Relaxed structures from a DFT study of these cases, among others:
- the reaction HCl(g) → HCl(surface, split or whole) on a rearranged form of amorphous Al2O3 with OH, after adsorbing 0.9 HCl per nm²
- the removal of one surface atom as H2O(g) on a rearranged form of amorphous Al2O3 with OH, after adsorbing 0.9 HCl per nm²
- the reaction HCl(g) → HCl(surface, split or whole) on a rearranged form of amorphous Al2O3 with OH, after adsorbing 1.8 HCl per nm²
- the removal of one surface atom as H2O(g) on a rearranged form of amorphous Al2O3 with OH, after adsorbing 1.8 HCl per nm²
- the reaction HCl(g) → HCl(surface, split or whole) on a rearranged form of amorphous Al2O3 with OH, after adsorbing 3.6 HCl per nm²
- the removal of one surface atom as AlCl3(g) on a rearranged form of amorphous Al2O3 with OH, after adsorbing 3.6 HCl per nm²
- the removal of one surface atom as H2O(g) on a rearranged form of amorphous Al2O3 with OH, after adsorbing 3.6 HCl per nm²
- the reaction HCl(g) → HCl(surface, split or whole) on a rearranged form of amorphous Al2O3 with OH, after adsorbing 5.4 HCl per nm²

They can include metastable forms and reference structures, such as a clean host or a free molecule. Learned potentials proposed many of the starting structures, and made any amorphous part.

The starting surface (Al36H14O61), relaxed in r2SCAN+rVV10 with the first 52 atoms held:
111
Lattice="10.3634 0 0 -0.0736 10.699 0 0 0 31" pbc="T T F"
H 0.559 4.656 2
H 9.607 0.713 2.199
H 5.632 10.403 2.731
O 0.467 5.129 2.828
O 9.748 10.666 2.761
H 9.216 6.821 3.071
O 5.081 10.394 3.52
H 5.85 3.325 3.611
H 1.074 0.032 3.696
O 8.667 6.339 3.703
O 9.895 2.857 3.856
O 7.309 9.059 3.923
O 7.394 1.112 4.008
O 5.21 2.731 4.013
O 2.407 3.369 4.13
Al 9.449 4.684 4.081
Al 1.776 5.05 4.104
O 2.843 6.349 4.106
Al 8.641 10.293 4.097
O 1.708 0.529 4.281
Al 1.059 2.227 4.485
Al 5.694 1.061 4.626
O 7.882 4.029 4.639
O 9.609 8.793 4.656
Al 8.473 2.212 4.85
Al 5.698 9.097 4.78
Al 8.071 7.672 4.858
O 3.776 9.044 5.201
Al 3.864 3.176 5.336
O 0.419 4.942 5.326
O 9.387 0.712 5.424
Al 3.141 7.388 5.432
O 4.031 1.361 5.509
O 6.329 7.542 5.528
Al 2.936 10.63 5.5
O 5.972 10.427 5.972
Al 6.879 4.149 6.114
O 0.801 2.328 6.245
O 5.134 4.168 6.174
Al 10.305 8.272 6.16
O 1.593 7.613 6.329
O 9.011 7.104 6.36
O 7.605 2.534 6.503
O 2.728 4.054 6.619
Al 0.226 0.58 6.739
O 4.096 6.629 6.674
Al 0.954 4.024 6.781
O 1.936 10.629 6.955
O 7.274 5.504 7.122
Al 5.875 6.843 7.183
O 9.971 9.604 7.252
Al 4.009 4.947 7.604
Al 5.994 10.048 7.666
Al 8.953 5.982 7.772
O 10.012 4.481 7.881
Al 8.018 1.767 8.028
Al 1.766 7.215 8.046
O 7.606 0.018 8.197
O 6.174 8.338 8.213
O 9.822 1.304 8.263
H 5.107 2.835 8.385
O 4.182 3.139 8.412
O 2.458 5.697 8.548
O 0.068 7.076 8.518
Al 2.734 10.36 8.496
O 4.532 10.528 8.606
O 5.205 5.755 8.669
Al 9.072 9.977 8.776
O 2.459 8.635 8.892
O 6.905 2.509 9.085
O 2.18 0.971 9.472
O 1.446 3.305 9.559
Al 10.236 4.343 9.676
O 8.69 5.623 9.678
O 8.567 8.463 9.66
Al 3.183 2.656 9.815
Al 0.455 1.641 9.904
Al 6.814 8.318 9.897
Al 2.33 5.344 10.288
Al 9.895 7.117 10.275
O 9.504 0.133 10.388
Al 4.954 5.637 10.41
Al 4.765 10.69 10.428
O 9.598 2.919 10.543
Al 6.19 2.71 10.621
O 6.417 9.959 10.64
O 4.669 1.74 10.691
O 3.623 4.25 10.69
O 0.648 5.616 10.693
Al 2.695 8.327 10.662
O 6.311 6.915 10.825
O 3.394 6.731 10.858
O 6.25 4.438 11.037
O 0.873 8.295 11.035
Al 7.605 5.665 11.14
H 0.476 9.166 11.195
O 3.548 9.724 11.165
Al 7.972 0.085 11.341
O 1.26 1.462 11.716
O 7.365 1.776 11.701
H 1.879 0.726 11.821
O 8.845 6.943 11.829
Al 8.758 2.812 12.062
H 8.611 7.778 12.26
O 8.401 4.522 12.438
H 0.643 1.575 12.504
H 9.117 5.027 12.845
O 8.302 9.899 12.791
O 9.708 2.02 13.29
H 7.6 9.734 13.424
H 9.34 1.223 13.685

The surface at one coverage (Al36ClH15O61), relaxed in r2SCAN+rVV10 with the first 52 atoms held:
113
Lattice="10.3634 0 0 -0.0736 10.699 0 0 0 31" pbc="T T F"
H 0.559 4.656 2
H 9.607 0.713 2.199
H 5.632 10.403 2.731
O 0.467 5.129 2.828
O 9.748 10.666 2.761
H 9.216 6.821 3.071
O 5.081 10.394 3.52
H 5.85 3.325 3.611
H 1.074 0.032 3.696
O 8.667 6.339 3.703
O 9.895 2.857 3.856
O 7.309 9.059 3.923
O 7.394 1.112 4.008
O 5.21 2.731 4.013
O 2.407 3.369 4.13
Al 9.449 4.684 4.081
Al 1.776 5.05 4.104
O 2.843 6.349 4.106
Al 8.641 10.293 4.097
O 1.708 0.529 4.281
Al 1.059 2.227 4.485
Al 5.694 1.061 4.626
O 7.882 4.029 4.639
O 9.609 8.793 4.656
Al 8.473 2.212 4.85
Al 5.698 9.097 4.78
Al 8.071 7.672 4.858
O 3.776 9.044 5.201
Al 3.864 3.176 5.336
O 0.419 4.942 5.326
O 9.387 0.712 5.424
Al 3.141 7.388 5.432
O 4.031 1.361 5.509
O 6.329 7.542 5.528
Al 2.936 10.63 5.5
O 5.972 10.427 5.972
Al 6.879 4.149 6.114
O 0.801 2.328 6.245
O 5.134 4.168 6.174
Al 10.305 8.272 6.16
O 1.593 7.613 6.329
O 9.011 7.104 6.36
O 7.605 2.534 6.503
O 2.728 4.054 6.619
Al 0.226 0.58 6.739
O 4.096 6.629 6.674
Al 0.954 4.024 6.781
O 1.936 10.629 6.955
O 7.274 5.504 7.122
Al 5.875 6.843 7.183
O 9.971 9.604 7.252
Al 4.009 4.947 7.604
Al 5.978 10.046 7.673
Al 8.967 5.995 7.783
O 10.02 4.492 7.883
Al 8.013 1.763 8.03
Al 1.766 7.223 8.058
O 7.594 0.016 8.192
O 6.136 8.329 8.218
O 9.816 1.317 8.256
H 5.058 2.839 8.406
O 4.175 3.237 8.511
O 0.063 7.08 8.516
Al 2.719 10.366 8.512
O 2.524 5.727 8.569
O 5.29 5.729 8.63
O 4.517 10.539 8.605
Al 9.048 9.95 8.773
H 5.995 5.126 8.907
O 2.439 8.641 8.91
O 6.877 2.528 9.054
O 2.166 0.998 9.461
O 1.446 3.338 9.575
O 8.518 8.438 9.636
Al 10.22 4.346 9.685
O 8.651 5.621 9.667
Al 0.443 1.639 9.9
Al 3.164 2.686 9.898
Al 6.761 8.29 9.921
Al 2.315 5.355 10.301
Al 9.863 7.123 10.281
O 9.484 0.111 10.371
Al 4.741 10.692 10.435
O 9.583 2.909 10.53
Al 6.184 2.694 10.612
O 6.386 9.952 10.631
O 4.656 1.744 10.692
O 0.623 5.638 10.666
Al 2.63 8.353 10.701
O 3.541 4.251 10.872
O 3.297 6.757 10.946
O 6.258 6.901 10.852
O 6.231 4.42 10.976
O 0.807 8.332 11.026
Al 7.569 5.672 11.16
H 0.391 9.193 11.198
O 3.492 9.761 11.156
Al 7.957 0.056 11.342
Al 4.8 5.632 11.271
O 1.244 1.447 11.703
O 7.362 1.753 11.674
H 1.866 0.713 11.815
O 8.814 6.94 11.819
Al 8.741 2.803 12.055
H 8.582 7.764 12.273
O 8.371 4.505 12.416
H 0.635 1.572 12.498
O 8.285 9.829 12.756
H 9.025 5.004 12.92
O 9.713 2.031 13.27
Cl 4.988 5.781 13.435
H 7.605 9.646 13.408
H 9.351 1.302 13.78

The surface at one coverage (Al36ClH15O61), relaxed in r2SCAN+rVV10 with the first 52 atoms held:
113
Lattice="10.3634 0 0 -0.0736 10.699 0 0 0 31" pbc="T T F"
H 0.559 4.656 2
H 9.607 0.713 2.199
H 5.632 10.403 2.731
O 0.467 5.129 2.828
O 9.748 10.666 2.761
H 9.216 6.821 3.071
O 5.081 10.394 3.52
H 5.85 3.325 3.611
H 1.074 0.032 3.696
O 8.667 6.339 3.703
O 9.895 2.857 3.856
O 7.309 9.059 3.923
O 7.394 1.112 4.008
O 5.21 2.731 4.013
O 2.407 3.369 4.13
Al 9.449 4.684 4.081
Al 1.776 5.05 4.104
O 2.843 6.349 4.106
Al 8.641 10.293 4.097
O 1.708 0.529 4.281
Al 1.059 2.227 4.485
Al 5.694 1.061 4.626
O 7.882 4.029 4.639
O 9.609 8.793 4.656
Al 8.473 2.212 4.85
Al 5.698 9.097 4.78
Al 8.071 7.672 4.858
O 3.776 9.044 5.201
Al 3.864 3.176 5.336
O 0.419 4.942 5.326
O 9.387 0.712 5.424
Al 3.141 7.388 5.432
O 4.031 1.361 5.509
O 6.329 7.542 5.528
Al 2.936 10.63 5.5
O 5.972 10.427 5.972
Al 6.879 4.149 6.114
O 0.801 2.328 6.245
O 5.134 4.168 6.174
Al 10.305 8.272 6.16
O 1.593 7.613 6.329
O 9.011 7.104 6.36
O 7.605 2.534 6.503
O 2.728 4.054 6.619
Al 0.226 0.58 6.739
O 4.096 6.629 6.674
Al 0.954 4.024 6.781
O 1.936 10.629 6.955
O 7.274 5.504 7.122
Al 5.875 6.843 7.183
O 9.971 9.604 7.252
Al 4.009 4.947 7.604
Al 6.018 10.05 7.672
Al 8.949 5.974 7.772
O 10.005 4.468 7.881
Al 1.75 7.211 8.044
Al 8.024 1.786 8.053
O 6.198 8.348 8.229
O 7.612 0.028 8.279
O 9.816 1.319 8.257
H 5.155 2.885 8.381
O 4.224 3.169 8.404
O 2.447 5.699 8.545
O 0.049 7.07 8.52
Al 2.747 10.345 8.479
O 4.541 10.51 8.595
O 5.201 5.771 8.667
Al 9.102 9.943 8.77
O 2.45 8.628 8.876
O 6.939 2.569 9.114
O 2.292 1.035 9.401
O 1.456 3.313 9.527
Al 10.214 4.294 9.677
O 8.681 5.601 9.677
O 8.563 8.494 9.706
Al 0.586 1.636 9.836
Al 3.216 2.677 9.792
Al 6.809 8.375 9.94
O 10.075 10.617 10.204
Al 2.316 5.335 10.281
Al 9.892 7.084 10.282
Al 4.726 0.008 10.413
Al 4.945 5.672 10.408
O 9.629 2.797 10.524
Al 6.163 2.755 10.626
O 4.667 1.757 10.678
O 3.62 4.258 10.679
O 0.629 5.566 10.7
Al 2.671 8.31 10.651
O 6.315 6.941 10.825
H 0.56 9.146 10.848
O 6.257 9.943 10.775
O 3.391 6.73 10.855
O 6.218 4.476 11.047
O 0.873 8.232 11.014
Al 7.588 5.667 11.133
O 3.393 9.785 11.128
H 9.587 10.441 11.058
O 1.43 1.503 11.703
H 2 0.72 11.799
O 7.256 1.859 11.801
O 8.844 6.912 11.835
Al 8.764 2.753 12.033
Al 7.1 0.104 12.157
H 8.614 7.754 12.245
O 8.618 10.086 12.336
O 8.436 4.482 12.37
H 0.858 1.635 12.499
H 9.185 4.989 12.713
H 9.1 10.4 13.108
O 9.76 2.03 13.272
Cl 5.808 10.597 13.878
H 9.697 2.273 14.195

The starting surface (Al36H14O61), relaxed in r2SCAN+rVV10 with the first 52 atoms held:
111
Lattice="10.3634 0 0 -0.0736 10.699 0 0 0 31" pbc="T T F"
H 0.559 4.656 2
H 9.607 0.713 2.199
H 5.632 10.403 2.731
O 0.467 5.129 2.828
O 9.748 10.666 2.761
H 9.216 6.821 3.071
O 5.081 10.394 3.52
H 5.85 3.325 3.611
H 1.074 0.032 3.696
O 8.667 6.339 3.703
O 9.895 2.857 3.856
O 7.309 9.059 3.923
O 7.394 1.112 4.008
O 5.21 2.731 4.013
O 2.407 3.369 4.13
Al 9.449 4.684 4.081
Al 1.776 5.05 4.104
O 2.843 6.349 4.106
Al 8.641 10.293 4.097
O 1.708 0.529 4.281
Al 1.059 2.227 4.485
Al 5.694 1.061 4.626
O 7.882 4.029 4.639
O 9.609 8.793 4.656
Al 8.473 2.212 4.85
Al 5.698 9.097 4.78
Al 8.071 7.672 4.858
O 3.776 9.044 5.201
Al 3.864 3.176 5.336
O 0.419 4.942 5.326
O 9.387 0.712 5.424
Al 3.141 7.388 5.432
O 4.031 1.361 5.509
O 6.329 7.542 5.528
Al 2.936 10.63 5.5
O 5.972 10.427 5.972
Al 6.879 4.149 6.114
O 0.801 2.328 6.245
O 5.134 4.168 6.174
Al 10.305 8.272 6.16
O 1.593 7.613 6.329
O 9.011 7.104 6.36
O 7.605 2.534 6.503
O 2.728 4.054 6.619
Al 0.226 0.58 6.739
O 4.096 6.629 6.674
Al 0.954 4.024 6.781
O 1.936 10.629 6.955
O 7.274 5.504 7.122
Al 5.875 6.843 7.183
O 9.971 9.604 7.252
Al 4.009 4.947 7.604
Al 5.887 10.123 7.642
Al 8.892 5.934 7.701
O 10.054 4.546 7.953
Al 8.015 1.818 8.088
Al 1.987 7.267 8.083
O 9.745 1.329 8.21
O 6.371 8.449 8.192
O 4.388 10.535 8.501
O 6.892 0.552 8.577
O 2.476 5.649 8.569
O 5.234 5.971 8.621
O 0.265 7.421 8.663
Al 2.551 10.396 8.689
O 4.513 3.569 8.771
Al 10.093 9.123 8.898
O 2.733 8.533 9.064
O 7.632 3.125 9.179
O 2.307 1.427 9.322
O 8.611 5.926 9.511
O 0.877 10.225 9.533
Al 0.397 1.205 9.711
Al 3.492 2.587 9.831
Al 6.012 3.333 9.783
Al 9.67 4.358 9.809
Al 7.061 8.505 9.872
Al 5.341 0.232 10.046
O 8.812 8.618 9.962
O 0.301 2.914 10.345
Al 2.265 5.353 10.312
Al 5.127 6.14 10.325
O 5.071 1.911 10.498
O 0.546 5.51 10.534
Al 9.956 7.037 10.46
H 1.248 3.25 10.659
O 2.619 3.736 10.797
O 6.487 7.144 10.806
O 6.617 9.989 10.787
O 9.395 0.92 10.92
O 6.044 4.714 10.919
O 3.49 6.566 10.88
Al 2.844 8.333 10.934
O 3.881 9.988 10.908
Al 7.64 5.626 11.095
O 0.979 8.043 11.174
O 8.652 4.133 11.342
Al 8.044 10.649 11.653
Al 9.17 2.509 11.864
O 8.853 6.737 11.943
H 3.886 10.059 11.88
H 0.831 8.366 12.071
H 8.569 7.583 12.348
O 7.611 1.556 12.365
O 3.003 8.613 12.691
O 8.488 9.412 12.787
H 7.008 1.766 13.077
O 10.118 2.464 13.292
H 3.043 7.869 13.29
H 0.323 3.193 13.535
H 8.969 9.663 13.578

The surface at one coverage (Al36Cl2H16O61), relaxed in r2SCAN+rVV10 with the first 52 atoms held:
115
Lattice="10.3634 0 0 -0.0736 10.699 0 0 0 31" pbc="T T F"
H 0.559 4.656 2
H 9.607 0.713 2.199
H 5.632 10.403 2.731
O 0.467 5.129 2.828
O 9.748 10.666 2.761
H 9.216 6.821 3.071
O 5.081 10.394 3.52
H 5.85 3.325 3.611
H 1.074 0.032 3.696
O 8.667 6.339 3.703
O 9.895 2.857 3.856
O 7.309 9.059 3.923
O 7.394 1.112 4.008
O 5.21 2.731 4.013
O 2.407 3.369 4.13
Al 9.449 4.684 4.081
Al 1.776 5.05 4.104
O 2.843 6.349 4.106
Al 8.641 10.293 4.097
O 1.708 0.529 4.281
Al 1.059 2.227 4.485
Al 5.694 1.061 4.626
O 7.882 4.029 4.639
O 9.609 8.793 4.656
Al 8.473 2.212 4.85
Al 5.698 9.097 4.78
Al 8.071 7.672 4.858
O 3.776 9.044 5.201
Al 3.864 3.176 5.336
O 0.419 4.942 5.326
O 9.387 0.712 5.424
Al 3.141 7.388 5.432
O 4.031 1.361 5.509
O 6.329 7.542 5.528
Al 2.936 10.63 5.5
O 5.972 10.427 5.972
Al 6.879 4.149 6.114
O 0.801 2.328 6.245
O 5.134 4.168 6.174
Al 10.305 8.272 6.16
O 1.593 7.613 6.329
O 9.011 7.104 6.36
O 7.605 2.534 6.503
O 2.728 4.054 6.619
Al 0.226 0.58 6.739
O 4.096 6.629 6.674
Al 0.954 4.024 6.781
O 1.936 10.629 6.955
O 7.274 5.504 7.122
Al 5.875 6.843 7.183
O 9.971 9.604 7.252
Al 4.009 4.947 7.604
Al 5.972 10.062 7.711
Al 8.958 5.979 7.767
O 10.013 4.482 7.888
Al 8.027 1.767 8.038
Al 1.743 7.219 8.051
O 9.811 1.371 8.24
O 6.171 8.324 8.205
O 7.612 0.017 8.254
H 5.08 2.864 8.356
O 4.221 3.292 8.506
O 0.044 7.071 8.527
Al 2.748 10.373 8.521
O 2.51 5.735 8.563
O 5.286 5.749 8.631
O 4.522 10.492 8.68
Al 9.066 9.89 8.762
H 5.983 5.141 8.913
O 2.342 8.65 8.921
O 6.947 2.592 9.074
O 2.27 1.121 9.327
O 1.459 3.383 9.56
Al 10.195 4.299 9.692
O 8.628 5.598 9.665
O 8.524 8.434 9.677
Al 0.575 1.639 9.793
Al 3.194 2.71 9.858
Al 6.755 8.297 9.92
O 10.057 10.632 10.111
Al 2.279 5.343 10.286
Al 9.804 7.08 10.262
O 9.653 2.79 10.546
O 4.632 1.795 10.643
Al 6.157 2.723 10.582
Al 4.707 0.001 10.681
O 0.579 5.596 10.682
Al 2.553 8.345 10.678
O 6.261 9.855 10.652
H 10.29 10.03 10.831
O 3.529 4.275 10.859
O 3.27 6.776 10.938
O 6.256 6.902 10.859
O 6.194 4.436 10.98
O 0.771 8.221 11.147
O 3.175 9.874 11.115
Al 7.542 5.65 11.153
Al 4.774 5.65 11.259
H 2.093 0.554 11.602
O 1.528 1.366 11.635
O 7.279 1.796 11.74
O 8.795 6.915 11.849
Al 8.741 2.727 12.019
Al 6.992 0.042 12.067
H 0.643 7.97 12.071
H 8.469 7.743 12.234
O 8.392 4.448 12.34
H 1.104 1.455 12.505
O 5.323 0.129 12.627
O 8.202 9.81 12.723
H 9.058 4.937 12.839
H 4.975 0.858 13.144
Cl 4.921 5.776 13.433
H 8.72 10.147 13.457
Cl 9.752 1.971 13.767

The surface at one coverage (Al36Cl4H18O61), relaxed in r2SCAN+rVV10 with the first 52 atoms held:
119
Lattice="10.3634 0 0 -0.0736 10.699 0 0 0 31" pbc="T T F"
H 0.559 4.656 2
H 9.607 0.713 2.199
H 5.632 10.403 2.731
O 0.467 5.129 2.828
O 9.748 10.666 2.761
H 9.216 6.821 3.071
O 5.081 10.394 3.52
H 5.85 3.325 3.611
H 1.074 0.032 3.696
O 8.667 6.339 3.703
O 9.895 2.857 3.856
O 7.309 9.059 3.923
O 7.394 1.112 4.008
O 5.21 2.731 4.013
O 2.407 3.369 4.13
Al 9.449 4.684 4.081
Al 1.776 5.05 4.104
O 2.843 6.349 4.106
Al 8.641 10.293 4.097
O 1.708 0.529 4.281
Al 1.059 2.227 4.485
Al 5.694 1.061 4.626
O 7.882 4.029 4.639
O 9.609 8.793 4.656
Al 8.473 2.212 4.85
Al 5.698 9.097 4.78
Al 8.071 7.672 4.858
O 3.776 9.044 5.201
Al 3.864 3.176 5.336
O 0.419 4.942 5.326
O 9.387 0.712 5.424
Al 3.141 7.388 5.432
O 4.031 1.361 5.509
O 6.329 7.542 5.528
Al 2.936 10.63 5.5
O 5.972 10.427 5.972
Al 6.879 4.149 6.114
O 0.801 2.328 6.245
O 5.134 4.168 6.174
Al 10.305 8.272 6.16
O 1.593 7.613 6.329
O 9.011 7.104 6.36
O 7.605 2.534 6.503
O 2.728 4.054 6.619
Al 0.226 0.58 6.739
O 4.096 6.629 6.674
Al 0.954 4.024 6.781
O 1.936 10.629 6.955
O 7.274 5.504 7.122
Al 5.875 6.843 7.183
O 9.971 9.604 7.252
Al 4.009 4.947 7.604
Al 6.009 10.051 7.683
Al 8.957 5.978 7.769
O 9.997 4.473 7.868
Al 1.749 7.191 8.046
Al 7.975 1.806 8.077
O 9.771 1.33 8.234
O 6.205 8.345 8.248
O 7.596 0.041 8.296
H 5.03 2.956 8.486
O 0.055 7.064 8.523
Al 2.744 10.311 8.495
O 4.159 3.377 8.649
O 2.519 5.703 8.58
O 5.276 5.79 8.624
O 4.538 10.501 8.613
Al 9.106 9.955 8.768
O 2.416 8.596 8.899
O 6.823 2.656 9.039
H 5.952 5.186 8.962
O 2.242 1.031 9.318
O 1.429 3.333 9.478
O 8.61 5.597 9.613
Al 10.138 4.256 9.679
O 8.584 8.508 9.719
Al 0.534 1.625 9.783
Al 3.088 2.553 9.858
Al 6.836 8.453 9.979
O 10.168 10.61 10.085
Al 2.241 5.303 10.279
Al 9.864 7.088 10.282
Al 4.776 0.016 10.467
O 9.591 2.74 10.488
O 4.586 1.772 10.634
Al 6.073 2.823 10.592
O 0.564 5.545 10.645
Al 2.609 8.318 10.675
H 0.049 10.021 10.81
O 6.331 10.019 10.789
O 6.034 4.591 10.905
O 3.316 6.693 10.891
O 6.346 7.044 10.905
O 3.265 4.061 11.092
Al 7.577 5.625 11.106
O 0.854 8.177 11.078
O 3.413 9.761 11.079
Al 4.932 5.994 11.306
O 1.581 1.57 11.618
O 7.076 1.992 11.746
H 2.026 0.733 11.839
O 8.833 6.831 11.803
H 3.221 3.924 12.047
H 0.627 8.399 12.033
Al 8.766 2.559 12.074
O 8.293 4.363 12.221
Al 7.153 0.217 12.256
H 8.494 7.604 12.27
H 1.178 1.959 12.442
O 8.87 0.743 12.473
H 8.974 4.789 12.76
H 9.576 0.255 12.948
O 7.684 9.17 13.041
Cl 4.834 5.87 13.447
H 8.612 9.2 13.459
Cl 5.479 0.236 13.63
Cl -0.01 2.98 13.655
H 7.041 8.872 13.703
Cl 0.164 9.33 13.683

The surface at one coverage (Al36Cl6H20O61), relaxed in r2SCAN+rVV10 with the first 52 atoms held:
123
Lattice="10.3634 0 0 -0.0736 10.699 0 0 0 31" pbc="T T F"
H 0.559 4.656 2
H 9.607 0.713 2.199
H 5.632 10.403 2.731
O 0.467 5.129 2.828
O 9.748 10.666 2.761
H 9.216 6.821 3.071
O 5.081 10.394 3.52
H 5.85 3.325 3.611
H 1.074 0.032 3.696
O 8.667 6.339 3.703
O 9.895 2.857 3.856
O 7.309 9.059 3.923
O 7.394 1.112 4.008
O 5.21 2.731 4.013
O 2.407 3.369 4.13
Al 9.449 4.684 4.081
Al 1.776 5.05 4.104
O 2.843 6.349 4.106
Al 8.641 10.293 4.097
O 1.708 0.529 4.281
Al 1.059 2.227 4.485
Al 5.694 1.061 4.626
O 7.882 4.029 4.639
O 9.609 8.793 4.656
Al 8.473 2.212 4.85
Al 5.698 9.097 4.78
Al 8.071 7.672 4.858
O 3.776 9.044 5.201
Al 3.864 3.176 5.336
O 0.419 4.942 5.326
O 9.387 0.712 5.424
Al 3.141 7.388 5.432
O 4.031 1.361 5.509
O 6.329 7.542 5.528
Al 2.936 10.63 5.5
O 5.972 10.427 5.972
Al 6.879 4.149 6.114
O 0.801 2.328 6.245
O 5.134 4.168 6.174
Al 10.305 8.272 6.16
O 1.593 7.613 6.329
O 9.011 7.104 6.36
O 7.605 2.534 6.503
O 2.728 4.054 6.619
Al 0.226 0.58 6.739
O 4.096 6.629 6.674
Al 0.954 4.024 6.781
O 1.936 10.629 6.955
O 7.274 5.504 7.122
Al 5.875 6.843 7.183
O 9.971 9.604 7.252
Al 4.009 4.947 7.604
Al 6.016 10.086 7.671
Al 8.939 5.978 7.801
O 10.017 4.504 7.898
Al 7.99 1.812 8.083
Al 1.748 7.236 8.053
O 9.774 1.31 8.242
O 6.229 8.379 8.175
O 7.603 0.049 8.304
O 2.503 5.708 8.522
O 0.083 7.08 8.539
Al 2.777 10.367 8.494
H 4.961 2.998 8.585
O 5.208 5.859 8.612
O 4.571 10.569 8.623
O 4.116 3.451 8.745
Al 9.148 10.018 8.772
O 2.477 8.621 8.889
H 1.976 5.013 8.958
O 6.956 2.611 9.18
O 2.284 1.085 9.304
O 1.385 3.327 9.407
Al 0.554 1.665 9.744
Al 10.181 4.313 9.748
O 8.686 5.647 9.719
O 8.656 8.553 9.675
Al 6.924 8.46 9.833
Al 3.029 2.657 9.981
O 10.206 10.652 10.118
Al 5.089 6.001 10.311
Al 9.868 7.091 10.27
Al 4.779 0.128 10.478
O 9.634 2.755 10.55
Al 2.726 8.36 10.645
O 4.656 1.885 10.694
Al 6.174 2.913 10.67
O 0.684 5.582 10.703
O 6.41 7.097 10.739
O 6.241 9.917 10.702
H 0.109 10.056 10.829
O 3.491 6.743 10.896
O 6.042 4.654 11.009
O 0.968 8.194 11.127
O 3.389 9.872 11.054
O 3.104 4.053 11.317
Al 7.556 5.78 11.398
O 1.789 1.647 11.567
Al 2.211 5.588 11.551
H 6.575 9.831 11.646
H 2.237 0.799 11.754
O 8.946 6.977 11.838
O 7.097 2.285 12.092
H 3.662 3.822 12.09
H 0.852 7.986 12.071
Al 8.903 2.7 12.174
O 8.506 4.469 12.283
H 8.668 7.775 12.336
H 1.487 2.091 12.403
O 9.339 0.917 12.716
H 8.684 0.154 12.783
H 9.161 4.944 12.812
O 6.789 6.198 13.207
Cl 7.632 9.273 13.237
H 6.61 7.121 13.449
Cl 4.862 0.421 13.529
Cl 1.999 6.332 13.539
H 9.753 0.974 13.591
Al 6.184 2.094 13.618
Cl 0.334 3.183 13.601
H 6.132 5.603 13.607
Cl 4.838 3.795 13.919
Cl 7.624 2.103 15.167

The surface at one coverage (Al36Cl8H22O61), relaxed in r2SCAN+rVV10 with the first 52 atoms held:
127
Lattice="10.3634 0 0 -0.0736 10.699 0 0 0 31" pbc="T T F"
H 0.559 4.656 2
H 9.607 0.713 2.199
H 5.632 10.403 2.731
O 0.467 5.129 2.828
O 9.748 10.666 2.761
H 9.216 6.821 3.071
O 5.081 10.394 3.52
H 5.85 3.325 3.611
H 1.074 0.032 3.696
O 8.667 6.339 3.703
O 9.895 2.857 3.856
O 7.309 9.059 3.923
O 7.394 1.112 4.008
O 5.21 2.731 4.013
O 2.407 3.369 4.13
Al 9.449 4.684 4.081
Al 1.776 5.05 4.104
O 2.843 6.349 4.106
Al 8.641 10.293 4.097
O 1.708 0.529 4.281
Al 1.059 2.227 4.485
Al 5.694 1.061 4.626
O 7.882 4.029 4.639
O 9.609 8.793 4.656
Al 8.473 2.212 4.85
Al 5.698 9.097 4.78
Al 8.071 7.672 4.858
O 3.776 9.044 5.201
Al 3.864 3.176 5.336
O 0.419 4.942 5.326
O 9.387 0.712 5.424
Al 3.141 7.388 5.432
O 4.031 1.361 5.509
O 6.329 7.542 5.528
Al 2.936 10.63 5.5
O 5.972 10.427 5.972
Al 6.879 4.149 6.114
O 0.801 2.328 6.245
O 5.134 4.168 6.174
Al 10.305 8.272 6.16
O 1.593 7.613 6.329
O 9.011 7.104 6.36
O 7.605 2.534 6.503
O 2.728 4.054 6.619
Al 0.226 0.58 6.739
O 4.096 6.629 6.674
Al 0.954 4.024 6.781
O 1.936 10.629 6.955
O 7.274 5.504 7.122
Al 5.875 6.843 7.183
O 9.971 9.604 7.252
Al 4.009 4.947 7.604
Al 6.035 10.061 7.65
Al 8.941 5.971 7.781
O 9.975 4.452 7.881
Al 8.01 1.808 8.073
Al 1.787 7.211 8.076
O 6.234 8.366 8.164
O 7.606 0.045 8.284
O 9.792 1.303 8.265
H 5.053 2.979 8.528
O 0.086 7.06 8.498
Al 2.731 10.284 8.489
O 4.155 3.338 8.64
O 2.48 5.668 8.552
O 5.229 5.82 8.6
O 4.549 10.495 8.601
Al 9.157 10.025 8.774
O 2.467 8.599 9.042
O 6.963 2.579 9.179
O 2.309 0.973 9.411
O 1.424 3.301 9.469
O 8.662 8.538 9.636
Al 10.088 4.3 9.709
O 8.636 5.646 9.683
Al 0.559 1.654 9.845
Al 6.945 8.429 9.806
Al 3.115 2.542 9.906
Al 9.851 7.074 10.225
O 10.184 10.643 10.151
Al 2.254 5.233 10.258
Al 5.103 5.978 10.299
Al 4.894 0.114 10.356
O 9.597 2.772 10.567
O 4.712 1.815 10.672
Al 6.199 2.907 10.671
O 0.602 5.559 10.654
O 6.383 7.108 10.734
O 6.321 9.919 10.665
O 3.459 6.576 10.763
H 0.114 9.982 10.795
Al 2.669 8.177 10.895
O 6.067 4.641 10.978
O 3.209 3.977 11.075
O 0.836 8.208 11.066
O 3.597 9.743 11.155
Al 7.523 5.791 11.403
O 1.643 1.745 11.634
H 6.671 9.844 11.61
O 8.925 6.969 11.805
H 3.651 3.997 11.945
H 0.682 8.018 12.007
H 1.891 0.953 12.138
O 7.08 2.285 12.118
H 3.74 9.822 12.123
Al 8.883 2.736 12.214
H 1.322 2.39 12.334
O 8.445 4.5 12.324
H 8.665 7.774 12.297
O 9.305 0.982 12.712
H 8.666 0.215 12.802
H 9.175 4.966 12.758
O 6.633 6.303 13.119
Cl 7.665 9.292 13.204
H 6.638 7.265 13.276
Cl 2.718 7.978 13.263
H 9.986 0.837 13.394
Cl 4.913 0.314 13.619
Al 6.1 2.109 13.601
Cl 0.269 3.325 13.643
Cl 4.698 3.719 13.823
H 6.94 5.895 13.949
H 1.851 9.551 13.99
Cl 1.434 0.037 14.408
Cl 7.503 2.088 15.215
H 7.907 4.188 15.648
Cl 8.093 5.47 15.8
